## As_Si at the a-Ti₀.₅₀Si₀.₅₀/Si interface (wide sample 1, layer 2, site 7, nearest neighbors: 2 Ti, 4 Si)
r2SCAN (our DFT code, unrelaxed) results
segregation energy E_seg from the bulk: -0.41 eV
ΦBn shift: -0.083 eV

## Sb in a void of the film (site 1, with 4 Ti and 5 Si as neighbours) at a contact of amorphous Ti0.50Si0.50 on Si, sample 23
r2SCAN (our DFT code, unrelaxed, k points: 2, spin orbit: False) results
segregation energy E_seg from the bulk: 0.18 eV
ΦBn shift: -0.145 eV

## sample 3 of the Si₀.₅Ge₀.₅/amorphous Ti₀.₆₂(Si,Ge)0.38 junction with Si replaced by As at site 1 of plane 1 (neighbour shell of 3 Ti, 2 Ge and 1 Si)
r2SCAN (VASP, unrelaxed) results
segregation energy E_seg from the bulk: -1.31 eV
ΦBn shift: -0.175 eV

## a-Ti₀.₅₀Si₀.₅₀/Si interface model 9 with Ga_Si in plane 4 (site 4, 4 Si in the first shell)
r2SCAN (our DFT code, unrelaxed, k points: 4) results
segregation energy E_seg from the bulk: -0.92 eV
ΦBn shift: 0.542 eV

## B-doped a-Ti₀.₅₀(Si,Ge)0.50/Si₀.₅Ge₀.₅ contact (sample 1, dopant on Ge site 3 in plane 4, with 2 Ge and 2 Si neighbors)
r2SCAN (our DFT code, unrelaxed, k points: 4) results
segregation energy E_seg from the bulk: -0.22 eV
ΦBn shift: 0.787 eV

## Se for Ge in the film (site 3, with 4 Ti and 3 Si as neighbours) at a contact of amorphous Ti0.50(Si,Ge)0.50 on Si0.5Ge0.5, wide sample 3
r2SCAN (VASP, unrelaxed) results
segregation energy E_seg from the bulk: -1.49 eV
ΦBn shift: -0.026 eV

## antimony impurity occupying germanium site 6 in plane 4, surrounded by 2 Ge and 2 Si, at an amorphous Ti₀.₅₀(Si,Ge)0.50 contact on Si₀.₅Ge₀.₅ (wide sample 6)
HSE06 + SOC results
segregation energy E_seg from the bulk: -0.85 eV
ΦBn shift: -0.508 eV

## B for Si in plane 5 (site 4, with 4 Si as neighbours) at a contact of amorphous Ti0.33Si0.67 on Si, sample 4
HSE06 + SOC results
segregation energy E_seg from the bulk: -0.18 eV
ΦBn shift: 1.293 eV